formula, case, functional, result
reactant complex (RC) for the ligand-exchange reaction SnH3Cl + AlH3 → SnH4 + AlH2Cl in the gas phase, spin singlet, ωB97X-D3(BJ), scissile Sn–Cl bond distance 2.40 angstrom; tin-chlorine bond order from Mayer analysis for the bond that the reaction breaks 0.72; scissile Al–H bond distance 1.61 angstrom; aluminum-hydrogen bond order from Mayer analysis for the bond that the reaction breaks 0.84; Sn–H separation for the bond created by the reaction 2.72 angstrom; Sn-H MBO (bond formed on reaction) 0.10
gas-phase ligand exchange SnCl2 + Si(CH3)3(N(CH3)2) → Sn(N(CH3)2)Cl + SiCl(CH3)3, -, ωB97X-D3(BJ), length of the reacting Sn–Cl bond in the first reactant 2.35 angstrom; Mayer's bond order for the reacting tin-chlorine bond in the first-listed reactant 1.01; first reactant's Hirshfeld charge on tin 0.49 e; Si–N interatomic distance for the bond undergoing reaction in the second reactant 1.74 angstrom; BO_Mayer(Si–N) of the reacting bond in reactant 2 1.07; Si Hirshfeld charge (reactant 2) 0.41 e
gas-phase formation of Sn(CH3)Cl and Ga(CH3)2Cl from SnCl2 and Ga(CH3)3 via ligand exchange, -, ωB97X-D3(BJ), length of the reacting Sn–Cl bond in the first reactant 2.35 angstrom; Mayer's bond order for the reacting tin-chlorine bond in the first-listed reactant 1.01; first reactant's Hirshfeld charge on tin 0.49 e; Ga–C interatomic distance for the bond undergoing reaction in the second reactant 1.97 angstrom; BO_Mayer(Ga–C) of the reacting bond in reactant 2 1.03; Ga Hirshfeld charge (reactant 2) 0.52 e
gas-phase proton-transfer ligand exchange between SnCl2 and CH3C(O)OH forming Sn(CH3C(O)O)Cl + HCl, -, ωB97X-D3(BJ), length of the reacting Sn–Cl bond in the first reactant 2.35 angstrom; Mayer's bond order for the reacting tin-chlorine bond in the first-listed reactant 1.01; first reactant's Hirshfeld charge on tin 0.49 e; H–O interatomic distance for the bond undergoing reaction in the second reactant 0.97 angstrom; BO_Mayer(H–O) of the reacting bond in reactant 2 0.95
intermediate in the gas-phase exchange of ligands between SnH2Cl2 and AlH3 to give SnH3Cl and AlH2Cl, "singlet state, old and new bonds both present", ωB97X-D3(BJ), scissile Sn–Cl bond distance 2.43 angstrom; tin-chlorine bond order from Mayer analysis for the bond that the reaction breaks 0.66; scissile Al–H bond distance 1.65 angstrom; aluminum-hydrogen bond order from Mayer analysis for the bond that the reaction breaks 0.64; Sn–H separation for the bond created by the reaction 2.18 angstrom; Sn-H MBO (bond formed on reaction) 0.28
the gas-phase ligand exchange SnCl2 + SiH3N(CH3)2 → Sn(N(CH3)2)Cl + SiH3Cl, -, ωB97X-D3(BJ), length of the reacting Sn–Cl bond in the first reactant 2.35 angstrom; Mayer's bond order for the reacting tin-chlorine bond in the first-listed reactant 1.01; first reactant's Hirshfeld charge on tin 0.49 e; Si–N interatomic distance for the bond undergoing reaction in the second reactant 1.72 angstrom; BO_Mayer(Si–N) of the reacting bond in reactant 2 1.11; Si Hirshfeld charge (reactant 2) 0.34 e